Calculated properties

Calculations on the (110) surface of Mn5ZnGa4 (P4/mmm) with r2SCAN meta-GGA yield a specific surface energy of 1.31 J m-2.
Calculations on CuIn3Sb2Te2(114) (P-4m2) with r2SCAN+rVV10 yield a specific surface energy of 0.50 J m-2.
Calculations on Hf3Zr2Ni2(40-1) (C2/m) (spin polarization neglected) with r2SCAN meta-GGA yield a specific surface energy of 2.01 J m-2.
Calculations on Pb7Bi4Se13(001) (C2/m) with r2SCAN+rVV10 yield a specific surface energy of 0.31 J m-2.
With r2SCAN meta-GGA, we obtain for Cs2S3(110) (Cmc21) a specific surface energy of 0.15 J m-2.
Calculations on Ca4NiCo3Si8O24(010) (P1) with r2SCAN meta-GGA yield a specific surface energy of 0.98 J m-2.
With r2SCAN meta-GGA, we obtain for ordered MgTe0.25Se0.5S0.25(103) (I-42m) a specific surface energy of 0.63 J m-2.
Calculations on LaPd2Sb2(112) (P4/nmm) with r2SCAN meta-GGA yield a specific surface energy of 0.74 J m-2.
With r2SCAN+rVV10, we obtain for POClF2(001) (Pnma) a specific surface energy of 0.09 J m-2.
Calculations on the (10-1) surface of CaAl2O4 (P21) with r2SCAN meta-GGA yield a specific surface energy of 1.17 J m-2.
With r2SCAN+rVV10, we obtain for Ge3Te4(10-14) (R-3m) a specific surface energy of 0.38 J m-2.
With r2SCAN meta-GGA, we obtain for ordered MgSn0.5Ge0.5N2(110) (Pc) (remark: may be polar) a specific surface energy of 1.93 J m-2.